compound	case	method	remark	vertical ionization energy [eV]	AIE [eV]	EA (adiabatic, to the rearranged anion) [eV]	VDE of the anion after isomerisation [eV]
gaseous SnMe3(O2CH)	name: (formato)trimethyltin	CCSD(T)//ωB97X-D3(BJ)	not checked against measurements	10.10	8.64	0.02	1.98